Computed values

## trigonal NbW2MoS8 (P3m1, trigonal)
rVV10 results
average volume per atom: 18.9 Å^3/atom

## rhombohedral Ti2VNi3 (R-3m, rhombohedral)
MEAM (force field) results
average volume per atom: 13.8 Å^3/atom

## triclinic C42H24N16Te2 (P-1, triclinic)
r2SCAN+rVV10 results
remark: doubtful: the cell isn't fully relaxed
average volume per atom: 11.8 Å^3/atom

## cubic Cr3Sn (Pm-3n, cubic)
DFT-PBEsol results
average volume per atom: 13.3 Å^3/atom